Computed values

SevenNet-0 (machine-learned potential) gives Sc2CuO4 (space group P4/ncc) (remark: not the ground state; without LO-TO splitting) a highest phonon wavenumber at q = 0 (without LO–TO splitting) of 608 1/cm.
r2SCAN gives Hg4ZnS4Se (space group R3m) (on the lattice of Cd4ZnS4Se) (remark: without LO-TO splitting) a highest phonon wavenumber at q = 0 (without LO–TO splitting) of 320 1/cm.
PET-OMat-S (machine-learned potential) predicts that CuAl2AsSe2 (space group I-4m2) (remark: without LO-TO splitting) has a highest phonon wavenumber at q = 0 (without LO–TO splitting) of 382 1/cm.
PET-OMat-S (machine-learned potential) gives IrN2 (space group P21/c) (+1.5% [100] uniaxial strain, lateral dimensions fixed) (remark: without LO-TO splitting) a highest phonon wavenumber at q = 0 (without LO–TO splitting) of 823 1/cm.
PBEsol gives MoTaO4 (space group P-421m) (remark: without LO-TO splitting) a highest phonon wavenumber at q = 0 (without LO–TO splitting) of 722 1/cm.
PET-OMAD-S+D3(BJ) (machine-learned potential) gives Bi3GaSe6 (space group R3m) (with the lattice vectors of Bi3InSe6) (remark: without LO-TO splitting) a highest phonon wavenumber at q = 0 (without LO–TO splitting) of 196 1/cm.
PET-MAD-S 1.6 (machine-learned potential) gives AgSbF6 (space group R-3) (under 12 GPa pressure) (remark: without LO-TO splitting) a highest phonon wavenumber at q = 0 (without LO–TO splitting) of 678 1/cm.
PBEsol gives Ba2Bi2O2S3 (space group C2/m) (remark: without LO-TO splitting) a highest phonon wavenumber at q = 0 (without LO–TO splitting) of 542 1/cm.
rigid-ion Morse (force field) gives BaZn2O3 (space group Immm) (remark: doubtful: it relaxed to a cell whose proportions differ from the given one's by over 8%; without LO-TO splitting) a highest phonon wavenumber at q = 0 (without LO–TO splitting) of 644 1/cm.
PET-OMAD-S (machine-learned potential) predicts that CuPSe (space group Pnma) (remark: without LO-TO splitting) has a highest phonon wavenumber at q = 0 (without LO–TO splitting) of 420 1/cm.
r2SCAN predicts that RbLi2InBr5Cl (space group P1) (at 4 GPa) (remark: without LO-TO splitting) has a highest phonon wavenumber at q = 0 (without LO–TO splitting) of 338 1/cm.
LDA predicts that Li2BaCaSb2 (space group P-3m1) (remark: without LO-TO splitting) has a highest phonon wavenumber at q = 0 (without LO–TO splitting) of 376 1/cm.
HSE06 predicts that Ti2MnB2 (space group Cmmm) (remark: without LO-TO splitting) has a highest phonon wavenumber at q = 0 (without LO–TO splitting) of 846 1/cm.
PET-OMAD-S (machine-learned potential) predicts that In10PN (space group P2/m) (remark: doubtful: the cells may differ in a second way, such as a distortion that only some of them made, so their differences needn't come from the stated change; without LO-TO splitting) has a highest phonon wavenumber at q = 0 (without LO–TO splitting) of 314 1/cm.
PBEsol gives PtPd2 (space group I4/mmm) (remark: without LO-TO splitting) a highest phonon wavenumber at q = 0 (without LO–TO splitting) of 204 1/cm.
LDA gives Au3Ge (space group Pm-3m) (remark: without LO-TO splitting) a highest phonon wavenumber at q = 0 (without LO–TO splitting) of 153 1/cm.